Calculations on Sr4SiI4 (C2/m) with r2SCAN+rVV10 yield a formation energy from the elements of -1.47 eV per atom. Calculations on Cu7S8 (R-3m, No. 166) with DFT-PBE yield a magnetic moment per atom of 0.00 μB/atom. Calculations on Mg2MnPI3 (Pmm2, No. 25) with DFT (r2SCAN) yield a formation energy from the elements of -0.98 eV per atom. Calculations on Y2IrHg (Fm-3m, No. 225) with DFT-PBE yield a density of 10.45 g/cm3, a decomposition energy (negative if stable) of 36 meV/atom, a cohesive energy of 4.59 eV per atom and a DOS at EF of 0.61 per eV per atom. With DFT (r2SCAN), we obtain for LiLuIn2 (Fm-3m) an atomic volume of 22.6 A^3/atom. With DFT (r2SCAN), we obtain for Ag3TaS4 (I-43m, No. 217) a magnetic moment per atom of 0.00 μB/atom. With DFT (r2SCAN), we obtain for Na8Fe2O7 (R-3, No. 148) a magnetic moment per atom of 0.00 μB/atom. With DFT (r2SCAN), we obtain for CaMg5Te2O12 (P1, No. 1) a magnetic moment per atom of 0.00 μB/atom. With DD-RSH-CAM, we obtain for K3BeH5 (P63mc, No. 186) a calculated lowest direct band-to-band transition energy minus band gap in DD-RSH-CAM of 0.00 eV. Calculations on Cs2TlAsI6 (Fm-3m, No. 225) with hybrid DFT (HSE06) yield a calculated energy gap of 0.99 eV. Calculations on NaNbSe2 (P-6m2, No. 187) with DFT (r2SCAN) yield a formation energy from the elements of -1.17 eV per atom. Calculations on dicesium neptunate (I4/mmm, No. 139) with DFT (r2SCAN) yield a maximum atomic magnetic moment μ_max of 0.93 μB, a magnetisation μ0M of 0.00 T and an energy change from FM to the most stable non-FM ordering of -12 meV per magnetic atom.